{"compound": "Zn2Ba3Ge4", "space_group": "C2/m", "system": "(110) surface plane, 8.2 Å thick film", "method": "vdW-DF3-opt2", "N(E) within ~0.2 eV of EF [states/eV per atom]": 0.570}
{"compound": "Al2Cu4Sr3", "space_group": "C2/m", "method": "HISS", "N(E) within ~0.2 eV of EF [states/eV per atom]": 0.391}
{"compound": "Al2Ca4N", "space_group": "I41/amd", "system": "(110) surface plane, 5.1 Å thick film", "method": "LDA", "N(E) within ~0.2 eV of EF [states/eV per atom]": 0.698}
{"compound": "AgPdLaMg", "space_group": "R3m", "system": "(11-20) surface plane, 7.0 Å thick film", "method": "r2SCAN+rVV10", "N(E) within ~0.2 eV of EF [states/eV per atom]": 0.469}
{"compound": "InFeZr2", "system": "(110) film, ~9 Å thick, indexed on the ordered crystal's axes, outermost In replaced by Sn", "method": "r²SCAN", "N(E) within ~0.2 eV of EF [states/eV per atom]": 0.601}
{"compound": "V4Pd", "space_group": "Fmmm", "method": "HSEsol", "N(E) within ~0.2 eV of EF [states/eV per atom]": 0.818}
{"compound": "Cu6Ba2P3", "space_group": "P-62m", "system": "(10-10) surface plane, 6.7 Å thick film", "method": "r2SCAN+SOC", "N(E) within ~0.2 eV of EF [states/eV per atom]": 0.248}
{"compound": "Ag2LaCa2Ge2", "system": "(11-20) film, ~11 Å thick, indexed on the ordered crystal's axes, outermost Ag replaced by Au", "method": "vdW-DF-cx", "N(E) within ~0.2 eV of EF [states/eV per atom]": 0.495}
{"compound": "SnPt2Ca2", "space_group": "Immm", "system": "(100) surface plane, 8.9 Å thick film", "method": "r2SCAN+SOC", "N(E) within ~0.2 eV of EF [states/eV per atom]": 0.648}
{"compound": "Al2PdTi3", "space_group": "Cmmm", "system": "(100) surface plane, 9.5 Å thick film", "method": "r²SCAN", "N(E) within ~0.2 eV of EF [states/eV per atom]": 1.190}
{"compound": "LaIr2SnSb", "space_group": "P4/nmm", "system": "(100) surface, 4.4 Å film", "method": "r²SCAN", "remark": "doubtful", "N(E) within ~0.2 eV of EF [states/eV per atom]": 0.442}
{"compound": "Bi2In8Au", "system": "(100) film, ~8 Å thick, indexed on the ordered crystal's axes, outermost In replaced by Ag", "method": "v2-sregTM", "remark": "doubtful", "N(E) within ~0.2 eV of EF [states/eV per atom]": 0.489}